Simulation summary

reaction AlCpI* → AlI* + (Cp)* on Al-terminated NiAl(100) by harmonic transition-state theory on r2SCAN+rVV10//rev-vdW-DF2 (remark: the same calculation in rev-vdW-DF2 missed its lab check on barriers; an adsorbate's ring lies on the surface, and has nearly left its metal; the barrier may be far too high, as the path may not begin at the reactant's lowest pose; further bonds break past the saddle) => log10 kf(200 °C) in s⁻¹ 5.9, log10 kf(300 °C) in s⁻¹ 7.2, log10 kf(400 °C) in s⁻¹ 8.1
amorphous Ga-Zn oxide (Ga:Zn = 1:1), Zn atom (with a share of the trapped electrons; neighbours O at 1.94, 1.94 and 2.03 Å; nearest metal Ga at 2.36 Å; 5.75 Å from the defect) at interstitial H (charge -1; as a hydroxyl; nearest metals Ga at 2.4 Å, Zn at 2.5 Å, Zn at 2.5 Å, Ga at 2.8 Å and Ga at 3.0 Å) by HSE06 ΔSCF on r2SCAN geometries (remark: not checked against measurements; a learned potential made the glass; metals trap two of the electrons; without the cell's charged background, about 0.2 eV higher per unit of positive charge) => Zn 2p core-level shift (CLS) from the mean Zn binding energy in the pristine film -0.76 eV
a-GaZnO (Ga:Zn = 5:1), Zn atom (bonded to 4 O; 3.61 Å from the defect) at interstitial H (charge -1; as H on metal; nearest metals Ga at 1.6 Å, Ga at 1.6 Å, Ga at 2.9 Å, Ga at 3.0 Å and Ga at 3.3 Å) by LAK on r2SCAN geometries (remark: such values missed their lab check; a learned potential made the glass; usually not the lowest form at this charge) => C_Q (e²qQ/h) of ⁶⁷Zn 26.6 MHz
MeOH adsorbed on α-quartz SiO2(0001) with 9.7 F per nm², coverage 0.70 per nm², intact by r2SCAN+rVV10 => closest bonding distance of adsorbate O to surface Si 2.11 Å, shortest O-H···F hydrogen bond length, from adsorbate H to acceptor F 1.98 Å, largest-magnitude change in C-O bond length on adsorption (signed) 0.022 Å, largest-magnitude change in C-H bond length on adsorption (signed) -0.009 Å, largest-magnitude change in O-H bond length on adsorption (signed) 0.007 Å
gaseous AlCpH2, name: (cyclopentadienyl)dihydridoaluminium by G0W0@ωB97X-D3(BJ)//ωB97X-D3(BJ) (remark: not checked against measurements) => EB of occupied level 2 (numbered from the HOMO, degenerate levels grouped) 9.7 eV, EB of occupied level 3 (numbered from the HOMO, degenerate levels grouped) 11.1 eV, EB of occupied level 4 (numbered from the HOMO, degenerate levels grouped) 12.1 eV, EB of occupied level 5 (numbered from the HOMO, degenerate levels grouped) 13.6 eV, EB of occupied level 6 (numbered from the HOMO, degenerate levels grouped) 14.3 eV, EB of occupied level 7 (numbered from the HOMO, degenerate levels grouped) 15.2 eV
a-In–Ga–Zn–O with cation ratio In:Ga:Zn = 5:1:6, O atom (of a hydroxyl; neighbours Zn at 1.99 Å (which has 4 O), Zn at 1.99 Å (4 O), In at 2.49 Å (4 O); H at 0.971 Å; 0.97 Å from the defect) at interstitial H (charge -1; as a hydroxyl; nearest metals Zn at 2.4 Å, Zn at 2.4 Å, In at 2.6 Å, In at 2.7 Å and Ga at 3.1 Å) by LAK on r2SCAN geometries (remark: such values missed their lab check; a learned potential made the glass; it may ionize in a larger cell; metals trap two of the electrons, and in HSE06 such forms are almost never as stable as charge +1) => ¹⁷O QCC (C_Q) -6.61 MHz, electric-field-gradient (EFG) asymmetry η 0.41
the aqueous reaction HOOCCOOH + Ti(OH)3(OTi(OH)3) → Ti(OH)3(OC(O)(C(O)(OH))) + Ti(OH)4, undissociated molecules at 1 mol/L in pure water, no explicit solvent by ωB97M-V/SMD//B3LYP-D4 (remark: checked against only a few measurements) => reaction Gibbs energy ΔrG at 25 °C 8.3 kJ mol⁻¹, reaction energy (electronic, no ZPE or thermal corrections) 20.0 kJ mol⁻¹
sphalerite ZnSe, Sc dopant on a Zn site, in its lowest form at each charge by DD-r2SCAN (remark: not checked against measurements) => defect relaxation volume in charge state +1 at EF = E_VBM 14.6 Å³, relaxation volume ΔV_rel of the +1 charge state, Fermi energy at the conduction band edge 25.8 Å³, strain derivative of the defect formation energy, dE_f/dε, for biaxial tension in the (001) plane, q = +1, EF at the VBM -50 meV/%, strain coefficient of the formation energy for uniaxial stress along [110], tension positive, charge state q = +1, EF = VBM -25 meV/%
C dangling bond on a top-layer C_Si antisite back-bonded to three C atoms near the polar-face SiO₂/4H-SiC interface (model 4), 0.9 Å into the 4H-SiC from interface 1, the Si face, (0001), of 4H-SiC against SiO2, total charge 0, reaction: C-H + NH3 → C-NH2 + H2 by HISS (remark: one path at one site in one model; the bonds that change differ from those named; not checked against measurements) => initial-state energy EIS referenced to the isolated neutral passivated dangling bond and NH₃(g) 0.57 eV, transition-state energy relative to the isolated neutral passivated site and gas-phase NH₃ 4.59 eV, energy of the final state with respect to the neutral passivated site alone and a free NH₃ molecule 1.45 eV
Ti in P6₃/mmc, hexagonal, freestanding [101̄0]-oriented nanowire, 0.59 nm in diameter,, 8 atoms per repeat by r2SCAN (remark: not checked against measurements; partly reconstructed from the ideal cut; magnetic here, unlike the bulk, perhaps spuriously) => per-atom excess energy E_exc vs. bulk (0 K) 1.548 eV per atom, effective surface energy γ_eff at 0 K (excess energy per nominal area) 2.11 J/m²
hydroxylated monoclinic HfO2(001), with 7.6 bridging OH per nm², band of the Mo-O stretch of O bonded to Hf and Mo (one mode per cell) at the reacting site after the step O-H* + MoO2Cl2 → O-MoO2Cl* + HCl, 1.1 nm² cell by rev-vdW-DF2 (remark: not checked against measurements; the product may have lower forms) => IR intensity per cell with the field normal to the surface 18 km/mol
gaseous NbCl5(py), name: pentachloro(pyridine)niobium by ωB97M-V without VV10//ωB97X-D3(BJ) (remark: not checked against measurements) => isotropic static electronic polarizability 27.6 Å³
amorphous In₂O₃, In atom (neighbours O at 2.13, 2.13, 2.18, 2.26, 2.32 and 2.32 Å; nearest metal In at 3.17 Å; 3.32 Å from the defect) at an O vacancy (charge +2; the missing O was bonded to 4 In; nearest metals In at 2.1 Å, In at 2.3 Å, In at 2.6 Å, In at 2.7 Å and In at 3.3 Å) by r2SCAN ΔSCF (remark: not checked against measurements; a learned potential made the glass; without the cell's charged background, about 0.2 eV higher per unit of positive charge) => In 3d core-level shift (CLS) from the mean In binding energy in the pristine film 0.39 eV
gas-phase dissociative electron attachment e⁻ + CoCp(thf) → Co(thf) + Cp⁻, thf: tetrahydrofuran by B2GP-PLYP-D3(BJ)//ωB97X-D3(BJ) (remark: not checked against measurements) => thermodynamic threshold energy at 0 K 1.89 eV
uncovered (111) face of copper, I atom (in BI; bonded to B) of reacted BI3 (split into BI (on Cu) and 2 × I (on Cu)), coverage 1.14 per nm² by PBEsol ΔSCF on r2SCAN+rVV10 geometries (remark: its lab check passed, but had no case like this; other products may be lower) => binding energy of the I 3d5/2 photoemission line (zero at the Fermi level, calibrated using one measured line) 619.65 eV
InGaZnO₄ (amorphous, low density, 4.75 g/cm³), O atom (neighbours Ga at 1.94 Å (which has 4 O), Zn at 2.07 Å (4 O), In at 2.08 Å (4 O), Zn at 2.18 Å (4 O)), defect-free, quenched sample 8, 1 eV broadening, energy scale calibrated to ZnO's measured peak by LAK with a full core hole on r2SCAN geometries (remark: not checked against measurements; a learned potential made the glass) => oxygen K-edge photoabsorption cross section at peak 1 of 3 1.00 Mb, absolute height of the 2nd of 3 peaks in the oxygen K-edge absorption spectrum 0.49 Mb, O K-edge absorption cross section at the 3rd of 3 peaks 0.54 Mb
a-In–Ga–Zn–O with cation ratio In:Ga:Zn = 3:2:1, Ga atom (bonded to 4 O at 1.83 to 1.88 Å), defect-free, quenched sample 5 by r2SCAN (remark: such values missed their lab check; a learned potential made the glass) => nuclear quadrupole coupling constant C_Q of ⁷¹Ga 12.6 MHz, electric-field-gradient (EFG) asymmetry η 0.50
gas-phase adduct of MoO₂Br₂ with CH₃CH₂OH preceding protonolysis to MoO₂(CH₃CH₂O)Br and HBr, singlet by PBE0-D3(BJ)//ωB97X-D3(BJ) (remark: not checked against measurements) => H(298 K) − ΣH(free reactants, 298 K) -43.3 kJ mol⁻¹
amorphous In-Ga-Zn oxide (In:Ga:Zn = 1:2:1), In atom (bonded to 5 O; to 6 O without the defect; 2.31 Å from the defect) at an O vacancy holding one H (charge +1; as H on metal; the missing O was bonded to 2 In and 1 Ga; nearest metals Ga at 1.9 Å, In at 2.3 Å, In at 2.3 Å, Zn at 3.0 Å and In at 3.7 Å) by r2SCAN (remark: not checked against measurements; a learned potential made the glass; without the cell's charged background, about 0.2 eV higher per unit of positive charge; with the core hole its sign may differ) => initial-state In 1s core-level shift (CLS) from the mean In binding energy in the defect-free film 0.34 eV, In 1s binding energy shift in the initial-state approximation, relative to the same atom without the defect 0.47 eV
α-AlF₃(011̄2) + 1 AlF₃, reaction Al* + 3 F* + DME(g) → AlF3(DME)(g) (DME = 1,2-dimethoxyethane) at the added Al atom (originally bonded to 5 F), 1.92 nm² cell by HSE06-D3(BJ)//r2SCAN+rVV10 (remark: not checked against measurements) => ΔE_overall per atom removed 1.62 eV
a-InGaO (In:Ga = 1:1), O atom (bonded to 3 Ga; 2.68 Å from the defect) at an O vacancy (charge 0; the missing O was bonded to 1 In and 2 Ga; nearest metals Ga at 1.4 Å, In at 1.9 Å, Ga at 2.2 Å, In at 3.6 Å and Ga at 3.7 Å) by LAK on r2SCAN geometries (remark: such values missed their lab check; a learned potential made the glass; the sign means little, as η is near 1) => ¹⁷O QCC (C_Q) -4.93 MHz
amorphous SiO₂ film with W(110) top and bottom electrodes and 1.8 × 10¹⁴ cm⁻² of extra oxygen, O atom (bonded to 1 Si at 1.66 Å and 3 W at 2.12 to 2.34 Å; 2.8 Å from the defect's centre; 1.5 Å outside the electrode's outer plane) at interstitial O (1.2 Å outside the electrode's outer plane) in a stack by r2SCAN ΔSCF (remark: atoms' shifts narrowly missed their lab check; one small model of the interface; the stack has a lower, rebuilt form; the oxide's binding energies are probably too high) => O 1s CEBE (zero at EF, scale calibrated to one measured line) 531.94 eV
a-InZnO (In:Zn = 2:1), In atom (bonded to 5 O; 3.93 Å from the defect) at an O vacancy (charge +2; the missing O was bonded to 3 In and 1 Zn; nearest metals Zn at 2.0 Å, In at 2.4 Å, In at 2.5 Å, In at 2.6 Å and In at 3.3 Å) by LAK on r2SCAN geometries (remark: such values missed their lab check, which had only other elements; a learned potential made the glass) => ¹¹⁵In NMR quadrupolar coupling parameter C_Q 212 MHz
(101̄4) MnCl₂ surface, reaction Mn* + 2 Cl* + CH3CN(g) → Mn vacancy + MnCl2(CH3CN)(g) at a top Mn atom (originally bonded to 5 Cl), 1.58 nm² cell by RPBE//r2SCAN+rVV10 (remark: not checked against measurements) => ΔE_overall per atom removed 0.46 eV
bare monoclinic ZrO2(-111), S atom (bonded to H and C, and to Zr of the surface; donating an H bond to O) of intact adsorbed BuSH, coverage 0.75 per nm² by r2SCAN+rVV10 (remark: at best metastable, as a reacted form is lower) => S–H bond length 1.37 Å, S–C bond length 1.82 Å, r(S_ads–Zr_surf) 2.82 Å, H···O hydrogen-bond length (as donor) 1.91 Å, height z (z = 0 at the top heavy atom of the adsorbate-free surface) 1.6 Å
F migration along the Ti-terminated Ir(111)/TiN(111) coincidence interface, matched at 16:13 surface cells, rotated by 13.9°, TiN strained by 0.8% and 0.8% by r2SCAN (remark: this method missed its lab check; an idealized interface; metastable, as the host can rebuild around the defect) => migration energy of the F–vacancy pair on Ir sites along [1̄01] 2.79 eV, migration energy of the F–vacancy pair on Ir sites along [12̄1] 2.79 eV
the reaction Ti(C6H6)2* → Ti(cyclo[CCHCHCHCHCH])(C6H6)* + H* on Si/Ti-terminated C54-TiSi2(131) (axes a < b < c) by rev-vdW-DF2 (remark: this method missed its lab check; the barrier may be too low, as DFT didn't follow the whole path) => transition-state energy relative to the adsorbed reactant 0.54 eV, ETS − E(gas-phase reactant) -0.87 eV
a-InGaO (In:Ga = 1:5), H atom (of a hydroxyl; nearest O at 0.987 and 1.68 Å; its O has Ga at 1.84 Å (which has 4 O), In at 2.10 Å (6 O)) at interstitial H (charge -1; as a hydroxyl; nearest metals Ga at 2.2 Å, In at 2.6 Å, Ga at 2.8 Å, Ga at 2.8 Å and Ga at 3.1 Å) by LAK on r2SCAN geometries (remark: such values missed their lab check, which had only other elements; a learned potential made the glass; metals trap two of the electrons, and in HSE06 such forms are almost never as stable as charge +1; includes a lasting rearrangement of the glass) => ²H QCC (C_Q) 0.218 MHz, electric-field-gradient (EFG) asymmetry η 0.10
extra O atom at an interstitial site near the amorphous HfO₂/amorphous In₃GaZn₂O₈ interface, 4.3 Å into the amorphous In3GaZn2O8 from interface 2, bonded to 1 In + 2 O at charge +2, bonded to 3 In + 1 Zn at charge -2, Fermi level at the VBM of amorphous In3GaZn2O8, against O2 molecules by HSE06 (remark: one site in one model; includes a wider rearrangement of the stack; not converged with the cell's size; not checked against measurements) => E^f (q = -1) 2.98 eV, E^f (q = -2) 3.85 eV
clean (110) surface of GaAs, F atom (bonded to C; 2.3 Å above the adsorbate-free surface's top heavy atom; one of 3 alike) of intact adsorbed hexafluoroacetylacetone (enol), coverage 0.74 per nm² by r2SCAN+rVV10 => F–C bond length 1.34 Å
solid Pd(C11H21N2)2 (C11H21N2 has SMILES CC(=CC(C)=NC(C)C)[N-]C(C)C), molecular crystal, space group P-1, 2 formula units per primitive cell by r2SCAN-D4//rev-vdW-DF2 (remark: the same calculation in rev-vdW-DF2 missed its lab check on differences between like compounds) => magnitude of the static lattice energy (vibrations neglected) 124.8 kJ mol⁻¹, sublimation enthalpy at 298 K from the static energy with a −2RT correction 119.8 kJ mol⁻¹, D4 dispersion contribution to the static sublimation energy 90.6 kJ mol⁻¹
the gas-phase ligand exchange ScCl3 + Si(CH3)3(N(CH3)2) → Sc(N(CH3)2)Cl2 + SiCl(CH3)3 by r2SCAN-D4//ωB97X-D3(BJ) (remark: not checked against measurements) => ΔrH(298 K) 19.3 kJ mol⁻¹